First-principles data

We ran PBEsol ΔSCF on r2SCAN+rVV10 geometries on a C atom (in C12H31GaN3; bonded to 2 H, N and C; C-N 1.49 Å, C-C 1.51 Å; one of 2 alike) of reacted Ga(NEt2)3 (turned into C12H31GaN3 (with H from the slab, on O)) on SiO2(101) (α-cristobalite, single SiOH: 4.9 nm⁻²) (surface coverage 0.61 nm⁻²) (remark: its lab check passed, but had no case like this; other products may be lower) and found that its E_B(C 1s) (adsorbate-free surface E_vac = 0, calibrated to one experimental line) is 291.73 eV.